Simulation summary

Crystal; Space group; Theory; Result
As2Cd2Ra; No. 62; r2SCAN+rVV10; "ρ 7.21 g/cm^3; E_compound − E_competing phases -86 meV per atom; cohesive energy 2.83 eV/atom"
Mn2Co5Ir9; P-6m2; r2SCAN meta-GGA; "ρ 16.77 g/cm^3; E_compound − E_competing phases 100 meV per atom; cohesive energy 5.92 eV/atom; total density of states (TDOS) at EF 0.76 per eV per atom"